DFT results

When ordered ZnS0.5Se0.5 in P3m1, #156 (+2.4% biaxial strain in the (0001) plane, other dimensions held) is calculated with LDA, the energy relative to the unstrained cell is 12.90 meV/atom and the mean in-plane stress, positive in tension is 4.008 GPa.